Computed values

| crystal | space group | theory | result |
|---|---|---|---|
| CuPtZrSi2 | I-4m2, tetragonal | r2SCAN | orbital-resolved DOS at E_F for Zr 4d (eV⁻¹ per Zr atom) 0.60; orbital-resolved DOS at E_F for Pt 5d (eV⁻¹ per Pt atom) 0.14; orbital-resolved DOS at E_F for Cu 3d (eV⁻¹ per Cu atom) 0.075; orbital-resolved DOS at E_F for Si 3p (eV⁻¹ per Si atom) 0.12 |
| Lu2OsB6 | Pbam | r2SCAN | elastic stiffness constant C44 202 GPa; elastic stiffness constant C55 207 GPa; elastic stiffness constant C66 234 GPa |
| Ca8Ag2Au | C2/m | r2SCAN | 450 nm reflectance 67 %; 550 nm reflectance 73 %; 633 nm reflectance 75 %; 650 nm reflectance 75 % |
| Ac2LuSbO7 | Imma, orthorhombic | r2SCAN | average atomic basin volume of lutetium from Bader analysis 12.2 Å3; average atomic basin volume of actinium from Bader analysis 21.2 Å3; average atomic basin volume of antimony from Bader analysis 9.4 Å3; average atomic basin volume of oxygen from Bader analysis 14.8 Å3 |
| Ti8CN4 | R-3m, rhombohedral | r2SCAN | principal EFG component V_zz at the C site -0.68 ×10²¹ V/m²; C-site field-gradient asymmetry parameter 0.00 |
| KMgBO3 | P213 | r2SCAN | electron density-of-states effective mass 0.54 m_e; electron effective density of states (Nc) at 300 K 1e+19 cm⁻³; splitting between the lowest and second-lowest conduction bands 1.73 eV; valence-band hole effective mass 6.2 m_e; density of states effective mass of holes 20 m_e; 300 K effective density of valence-band states N_V 2.2e+21 cm⁻³ |
| AuFr3S2 | R-3c, rhombohedral | HSE06 | calculated energy band gap 2.6 eV |
| SnFeLa | P4/nmm, tetragonal | r2SCAN | shear modulus of elasticity 30.5 GPa; E 78.4 GPa; Poisson's ratio σ 0.29; calculated density 6.80 g cm⁻³; bulk modulus −V(∂P/∂V) 60.9 GPa; Ranganathan–Ostoja-Starzewski anisotropy index 0.58 |
| C16H6AuCuF10N2 | P1, triclinic | r2SCAN+rVV10 | hole eff. mass (a direction) 0.69 m_e |
| PaSrLi2Cl8 | Cmmm, orthorhombic | r2SCAN+rVV10 | net magnetic moment μ 0.1 μB/atom |
| Ag2CuZr | Pmm2, orthorhombic | r2SCAN | elastic stiffness constant C44 65.4 GPa; elastic stiffness constant C55 51.9 GPa; elastic stiffness constant C66 56.3 GPa |
| Zn2AgSr3Ba3 | P-62m, hexagonal | r2SCAN | average atomic basin volume of barium from Bader analysis 38.0 Å3; average atomic basin volume of strontium from Bader analysis 29.1 Å3; average atomic basin volume of silver from Bader analysis 58.8 Å3; average atomic basin volume of zinc from Bader analysis 53.3 Å3 |